{"compound": "interstitial H atom in the vicinity of the a-HfO2/a-SiO2 interface", "system": "4.0 Å from interface 1 in a-HfO2, bonded to 1 O for q = +2 and to 3 Hf for q = -1", "method": "HSE", "remark": "one site in one model; a metastable level; the glass itself may hold the carrier; the H stays a proton, with its electrons on the stack's own atoms; this method missed its lab check", "+1/0 trap level above the valence band edge of amorphous HfO2 [eV]": 5.50, "trap depth below the conduction band of amorphous HfO2, +1/0 transition [eV]": 0.06, "+1/0 trap level above the valence band edge of amorphous SiO2 [eV]": 6.26, "trap depth below the conduction band of amorphous SiO2, +1/0 transition [eV]": 1.21}
{"compound": "interstitial H atom in the vicinity of the a-HfO2/a-Al2O3 interface", "system": "5.8 Å from interface 1 in a-HfO2, bonded to 1 O for q = +1 and to 3 Hf for q = -1", "method": "HSE", "remark": "one site in one model; its depth differs with its charge; this method missed its lab check", "+1/-1 trap level above the valence band edge of amorphous HfO2 [eV]": 4.15, "trap depth below the conduction band of amorphous HfO2, +1/-1 transition [eV]": 1.40, "+1/-1 trap level above the valence band edge of amorphous Al2O3 [eV]": 4.33, "trap depth below the conduction band of amorphous Al2O3, +1/-1 transition [eV]": 1.11}